Calculated properties

| compound | system | functional | Mayer bond order for the additional inter-reactant H-Ti bond | total Hirshfeld charge of the reactant 1 fragment [e] |
|---|---|---|---|---|
| product adduct in the gas-phase ligand-exchange reaction of AlH(CH₃)₂ with TiCl₄ to give AlH(CH₃)Cl and Ti(CH₃)Cl₃ | singlet | ωB97X-D3(BJ) | 0.40 | 0.16 |